Calculated properties

Ti6Ga2Al (P63/mmc) by r2SCAN -> net magnetic moment μ 0.00 Bohr magnetons per atom
Sc3Ge (Pm-3m) by PBE -> net magnetic moment μ 0.48 Bohr magnetons per atom
Lu3NS3 (R3c) by r2SCAN -> net magnetic moment μ 0.00 Bohr magnetons per atom
ScRu2Si2 (Pbcm) by r2SCAN -> net magnetic moment μ 0.00 Bohr magnetons per atom
K2NiFeO4 (I-4) by r2SCAN+rVV10 -> net magnetic moment μ 0.25 Bohr magnetons per atom
V5F18 (P-31m) by r2SCAN+U (remark: the magnetic order is undecided) -> net magnetic moment μ 0.30 Bohr magnetons per atom
Ca4Y3Ir3 (Im-3m) by r2SCAN -> net magnetic moment μ 0.00 Bohr magnetons per atom
ordered MoMn2In0.5Al0.5 (R-3m) by r2SCAN -> net magnetic moment μ 1.39 Bohr magnetons per atom
SbAs3 (R3) by r2SCAN+rVV10 -> net magnetic moment μ 0.00 Bohr magnetons per atom
NiTi2S4 (Pm) by r2SCAN -> net magnetic moment μ 0.00 Bohr magnetons per atom
Rb3AlF6 (Fm-3m) by r2SCAN -> net magnetic moment μ 0.00 Bohr magnetons per atom
Ca(SeH)Br (P63mc) by r2SCAN+rVV10 -> net magnetic moment μ 0.00 Bohr magnetons per atom
GdPtAu (Imm2) by r2SCAN -> net magnetic moment μ 2.41 Bohr magnetons per atom
Na7LiGe2O8 (P1) by r2SCAN -> net magnetic moment μ 0.00 Bohr magnetons per atom
Li2BaAs2 (I4/mmm) by PBE -> net magnetic moment μ 0.00 Bohr magnetons per atom
beta-trisilicon tetranitride by PBEsol -> net magnetic moment μ 0.00 Bohr magnetons per atom